DFT results

rev-vdW-DF2 predicts that the band of the umbrella of CH3 bonded to N (4 modes per cell) at the reacting site after the step O-H* + SiMe2(NMe2)2 → O-SiMe(NMe2)2* + CH4 on hydroxylated (101) face of α-cristobalite SiO2 with 4.9 OH nm⁻² present as single silanols (cell area 1.6 nm²) (remark: not checked against measurements; the product may have lower forms) has an IR intensity per cell with the field normal to the surface of 3.1 km/mol.
r²SCAN+rVV10 gives the band of the Si-Cl stretch of Cl bonded to Si (one mode per cell) at the reacting site before the step H(g) + Cl* → HCl(g) (at a surface Si atom) on Cl-terminated Si(001)-(2×1) (cell area 2.4 nm²) (remark: not checked against measurements; this method's intensities are noisy on Si and Ge, and weak ones by twofold or more) an IR intensity per cell with the field normal to the surface of 13 km/mol.
DFT-PBEsol predicts that the band of the symmetric N-H stretch of hydrogen-bonded NH2 bonded to Si (one mode per cell) at the reacting site before the step N-MoF5* + N2H4 → N-MoF4(NHNH2)* + HF (earlier: MoF6 binds at N-H and loses F as HF; one surface proton had also moved) on β-Si3N4(0001) with 6.0 NH2/nm² and 6.0 NH/nm² (cell area 1.5 nm²) (remark: not checked against measurements) has an IR intensity per cell with the field normal to the surface of 0.3 km/mol.
rev-vdW-DF2 predicts that the band of the rock of CH3 bonded to N (the 2nd highest in wavenumber of 3 such; one mode per cell) at the reacting site after the step SiMe3(NMe2) → SiMe3* + NMe2* on bare α-Al2O3(0001) (1.4 nm² cell) (remark: not checked against measurements; the product may have lower forms) has an IR intensity per cell with the field normal to the surface of 4.2 km/mol.
rev-vdW-DF2 gives the band of the bend of OH bonded to two Hf (the higher in wavenumber of 2 such; one mode per cell) at the reacting site after the step O-H* + SiMe2(NMe2)2 → O-SiMe2(NMe2)* + HNMe2 on (-111) facet of monoclinic HfO2 hydroxylated to 2.3 terminal and 2.3 bridging OH sites per nm² (cell area 1.3 nm²) (remark: not checked against measurements; the product may have lower forms) an IR intensity per cell with the field normal to the surface of 0.7 km/mol.
rev-vdW-DF2 predicts that the band of the antisymmetric deformation of CH3 bonded to C (mixed with the scissor of CH2 bonded to C and N; 6 modes per cell) at the reacting site after the step O-H* + Hf(NEtMe)4 → O-Hf(NEtMe)3* + HNEtMe on Ge(100)-(2×1) with coadsorbed OH and H (one pair per dimer, all OH along one edge of the dimer row) (cell area 1.3 nm²) (remark: not checked against measurements; the product may have lower forms) has an IR intensity per cell with the field normal to the surface of 6.3 km/mol.